Compound, Symmetry, Theory, Result
Na₂LaInI₆, "R3, rhombohedral", r²SCAN+rVV10, magnitude of C_Q(In) 23.6 MHz; position of the highest-frequency peak in the indium NQR spectrum 3.94 MHz
Eu₂MnH₆, "Fm-3m, cubic", r²SCAN, magnitude of C_Q(Mn) 45.4 MHz; position of the highest-frequency peak in the manganese NQR spectrum 13.6 MHz; principal EFG component V_zz at the H site 0.65 ×10²¹ V/m²; η_Q(H) 0.10; magnitude of C_Q(H) 0.045 MHz; position of the highest-frequency peak in the hydrogen NQR spectrum 0.035 MHz
La₂Ir₃CuGa₄, "P-4m2, tetragonal", r²SCAN, magnitude of C_Q(Cu) 23.7 MHz; position of the highest-frequency peak in the copper NQR spectrum 11.8 MHz
ScCrPd14, P4/mmm, r²SCAN, magnitude of C_Q(Cr) 4.42 MHz; position of the highest-frequency peak in the chromium NQR spectrum 2.21 MHz
CsSrSbCl₆, "P312, trigonal", r²SCAN+rVV10, magnitude of C_Q(Sr) 15.3 MHz; position of the highest-frequency peak in the strontium NQR spectrum 2.55 MHz; principal EFG component V_zz at the Sb site -0.166 ×10²¹ V/m²; η_Q(Sb) 0.00; magnitude of C_Q(Sb) 2.18 MHz; position of the highest-frequency peak in the antimony NQR spectrum 0.653 MHz
NaCa₂Al₄(CO₃)₄(OH)₈Cl, "P4/nmm, tetragonal", r²SCAN+rVV10, magnitude of C_Q(Ca) 5.18 MHz; position of the highest-frequency peak in the calcium NQR spectrum 0.996 MHz; principal EFG component V_zz at the Al site 1.72 ×10²¹ V/m²; η_Q(Al) 0.28; magnitude of C_Q(Al) 6.10 MHz; position of the highest-frequency peak in the aluminum NQR spectrum 1.80 MHz
BaSc₂P₂, "P-3m1, trigonal", r²SCAN+rVV10, magnitude of C_Q(Sc) 6.59 MHz; position of the highest-frequency peak in the scandium NQR spectrum 1.34 MHz; principal EFG component V_zz at the P site 1.48 ×10²¹ V/m²; η_Q(P) 0.05
Zr₂Fe₂Rh₂GaAl, "P-4m2, tetragonal", r²SCAN, magnitude of C_Q(Ga) 4.38 MHz; position of the highest-frequency peak in the gallium NQR spectrum 2.19 MHz; principal EFG component V_zz at the Al site -0.09 ×10²¹ V/m²; η_Q(Al) 0.00; magnitude of C_Q(Al) 0.333 MHz; position of the highest-frequency peak in the aluminum NQR spectrum 0.100 MHz
Ta₂VRu₅, "Pbam, orthorhombic", r²SCAN, magnitude of C_Q(V) 4.31 MHz; position of the highest-frequency peak in the vanadium NQR spectrum 0.890 MHz
Cu₂Al₂SeS₃, "C2, monoclinic", r²SCAN, magnitude of C_Q(Al) 1.04 MHz; position of the highest-frequency peak in the aluminum NQR spectrum 0.283 MHz; principal EFG component V_zz at the Se site -9.53 ×10²¹ V/m²; η_Q(Se) 0.81
HfZrAuN, Cmcm, r²SCAN, magnitude of C_Q(Zr) 18.0 MHz; position of the highest-frequency peak in the zirconium NQR spectrum 4.99 MHz; principal EFG component V_zz at the N site 0.39 ×10²¹ V/m²; η_Q(N) 0.08; magnitude of C_Q(N) 0.195 MHz; position of the highest-frequency peak in the nitrogen NQR spectrum 0.150 MHz
RuInSn2, Cmcm, r²SCAN, magnitude of C_Q(In) 397 MHz; position of the highest-frequency peak in the indium NQR spectrum 61.5 MHz; principal EFG component V_zz at the Sn site 8.90 ×10²¹ V/m²; η_Q(Sn) 0.40
CaCu2In, Pnma, r²SCAN, magnitude of C_Q(Cu) 24.1 MHz; position of the highest-frequency peak in the copper NQR spectrum 13.2 MHz; principal EFG component V_zz at the In site 14.5 ×10²¹ V/m²; η_Q(In) 0.17; magnitude of C_Q(In) 271 MHz; position of the highest-frequency peak in the indium NQR spectrum 45.1 MHz
Mo₂MnB₂, "P4/mbm, tetragonal", r²SCAN, magnitude of C_Q(Mn) 17.8 MHz; position of the highest-frequency peak in the manganese NQR spectrum 5.15 MHz; principal EFG component V_zz at the B site -0.21 ×10²¹ V/m²; η_Q(B) 0.22; magnitude of C_Q(B) 0.201 MHz; position of the highest-frequency peak in the boron NQR spectrum 0.101 MHz
Hf₂MnFe, "P4/mmm, tetragonal", r²SCAN, magnitude of C_Q(Mn) 2.56 MHz; position of the highest-frequency peak in the manganese NQR spectrum 0.769 MHz; principal EFG component V_zz at the Fe site -1.12 ×10²¹ V/m²; η_Q(Fe) 0.00
Hg2InCl, Cmcm, r²SCAN+rVV10, magnitude of C_Q(Cl) 1.36 MHz; position of the highest-frequency peak in the chlorine NQR spectrum 0.776 MHz
CsTl₂SbBr₆, "R3, rhombohedral", r²SCAN+rVV10, magnitude of C_Q(Sb) 5.49 MHz; position of the highest-frequency peak in the antimony NQR spectrum 1.65 MHz
Hf6GaAs2, P-62m, r²SCAN, magnitude of C_Q(As) 11.7 MHz; position of the highest-frequency peak in the arsenic NQR spectrum 5.86 MHz
Sr₆Pd₂Zn, "P-31m, trigonal", r²SCAN, magnitude of C_Q(Pd) 2.29 MHz; position of the highest-frequency peak in the palladium NQR spectrum 0.686 MHz; principal EFG component V_zz at the Zn site -0.43 ×10²¹ V/m²; η_Q(Zn) 0.00; magnitude of C_Q(Zn) 1.26 MHz; position of the highest-frequency peak in the zinc NQR spectrum 0.378 MHz
Au₆GaSb₂, "C2/m, monoclinic", r²SCAN, magnitude of C_Q(Sb) 145 MHz; position of the highest-frequency peak in the antimony NQR spectrum 43.5 MHz
LaRu₂SiP, "I4mm, tetragonal", r²SCAN, magnitude of C_Q(Ru) 29.5 MHz; position of the highest-frequency peak in the ruthenium NQR spectrum 8.71 MHz; principal EFG component V_zz at the Si site 3.89 ×10²¹ V/m²; η_Q(Si) 0.00; principal EFG component V_zz at the P site 3.32 ×10²¹ V/m²; η_Q(P) 0.00
Li₂CaLuF₈, "I-4, tetragonal", r²SCAN, magnitude of C_Q(Lu) 754 MHz; position of the highest-frequency peak in the lutetium NQR spectrum 162 MHz
Sr₃Al₃NbSi₂O₁₄, "P321, trigonal", r²SCAN, magnitude of C_Q(Al) 7.83 MHz; position of the highest-frequency peak in the aluminum NQR spectrum 2.35 MHz; principal EFG component V_zz at the Nb site -4.79 ×10²¹ V/m²; η_Q(Nb) 0.00; magnitude of C_Q(Nb) 37.1 MHz; position of the highest-frequency peak in the niobium NQR spectrum 6.18 MHz
C₁₆H₁₅NOS, "Cc, monoclinic", r²SCAN+rVV10, magnitude of C_Q(N) 4.27 MHz; position of the highest-frequency peak in the nitrogen NQR spectrum 3.35 MHz; principal EFG component V_zz at the S site 16.3 ×10²¹ V/m²; η_Q(S) 0.49; magnitude of C_Q(S) 27.3 MHz; position of the highest-frequency peak in the sulfur NQR spectrum 14.2 MHz